B3LYP-D4/C-PCM with no outer waters run on aqueous [Fe(H3SiO4)(OH)(H2O)4]⁺, octahedral, sextet, ligand bound by 1 O, protonated at O ×3; ligand, in any protonation state: silicate finished: Fe–O(ligand) bond length = 1.888 Å, length of the Fe–O(H) bond = 1.862 Å, length of the shortest Fe–OH₂ bond = 2.139 Å, longest Fe–water bond distance = 2.215 Å
B3LYP-D4/C-PCM with no outer waters run on aqueous [Fe(NO3)(H2O)5]⁺, octahedral, quintet, ligand bound by 1 O; ligand, in any protonation state: nitrate finished: Fe–O(ligand) bond length = 2.176 Å, length of the shortest Fe–OH₂ bond = 2.137 Å, longest Fe–water bond distance = 2.154 Å